{"formula": "4H-SiC", "sg": "P6₃mc", "case": "Ag incorporated on the Si sublattice, 4H phase, 1×10²⁰ defects/cm³ on Si h sites, -1 charge state, spin moment 2 μB each, excluding scattering by free carriers", "xc": "r2SCAN + T-matrix and Boltzmann transport", "remark": "this method missed its lab check on dopants that give free carriers; the defect's scattering is probably a little low; leaves out scattering by the defect's spin or reorientation; may not be converged in the phonon mesh; rough, as its electronic state depends on the k-points; the force constants are rough; sensitive to a small gap between the defect's levels", "lattice thermal conductivity perpendicular to the c axis at 300 K [W/(m K)]": 113, "lattice thermal conductivity along the c axis at 300 K [W/(m K)]": 104}
{"formula": "AlN", "case": "Ti interstitial defect, charge state +2, 2 unpaired electrons, free-carrier scattering neglected, defect concentration 1 × 10²⁰ cm⁻³", "xc": "PBEsol (partly with r2SCAN force constants) + T-matrix and Boltzmann transport", "remark": "the same calculation in r2SCAN missed its lab check on dopants that give free carriers; the defect's scattering is probably a little low; leaves out scattering by the defect's spin or reorientation", "lattice thermal conductivity perpendicular to the c axis at 300 K [W/(m K)]": 141, "lattice thermal conductivity along the c axis at 300 K [W/(m K)]": 117}
{"formula": "rutile SnO₂", "case": "Be incorporated on the Sn sublattice, charge state -2, off-center Be, free-carrier scattering neglected, defect concentration 1×10²⁰ cm⁻³, directionally averaged", "xc": "r2SCAN + T-matrix and Boltzmann transport", "remark": "this method missed its lab check on dopants that give free carriers; the defect's scattering is probably a little low", "phonon thermal conductivity at 300 K with defect-induced force-constant changes but no mass difference [W/(m K)]": 25.7}
{"formula": "α-Al2O3", "sg": "R-3c", "case": "interstitial Mn, charge +3, 2 unpaired electrons, no free-carrier scattering, 1e20 defects/cm³, averaged over directions", "xc": "PBEsol (partly with r2SCAN force constants) + T-matrix and Boltzmann transport", "remark": "the same calculation in r2SCAN missed its lab check on dopants that give free carriers; the defect's scattering is probably a little low; leaves out scattering by the defect's spin or reorientation", "lattice thermal conductivity κL at 300 K for a boundary mean free path of 20 nm [W/(m K)]": 9.61, "lattice thermal conductivity κL at 300 K for a boundary mean free path of 100 nm [W/(m K)]": 14.9, "lattice thermal conductivity κL at 300 K for a boundary mean free path of 1000 nm [W/(m K)]": 22.0}